Calculated properties

[rSCAN] scandium titanium gallium germanide (Sc₂Ti₂GaGe) in #99, superlattice period 1 + 1: volume = 18.8 Å³/atom
[AM05] Cr₂Ga intermetallic in #139: volume = 12.0 Å³/atom
[PET-OMAD-S+D3(BJ) (machine-learned potential)] CsK2Au3As2 in R-3m: volume = 25.7 Å³/atom
[r²SCAN] strontium nickel tin germanide (SrNiSnGe₂) in #107: volume = 20.9 Å³/atom
[PET-OMat-S (machine-learned potential)] ZrTiMn₄ intermetallic in #216: volume = 13.5 Å³/atom
[HSE06] FrKAgAuTe₂ in #156, superlattice period 1 + 1: volume = 35.2 Å³/atom
[PBEsol] tin sulfide (SnS₂) in #122: volume = 27.5 Å³/atom
[HSE06] Zr₂CuAsP in #156, superlattice period 4 + 4: volume = 17.1 Å³/atom
[r²SCAN] Cu₂As₂SeS in #26, superlattice period 1 + 1: volume = 20.3 Å³/atom
[PET-OMat-S (machine-learned potential)] Pt2Cu3Ag3 in R-3m, 1 + 1 superlattice: volume = 15.1 Å³/atom
[PET-OMat-S (machine-learned potential)] Ta₄ReWMnCr in #25, superlattice period 3 + 3: volume = 15.8 Å³/atom
[HSE06] magnesium tin antimonide (MgSnSb₂) in #122: volume = 34.6 Å³/atom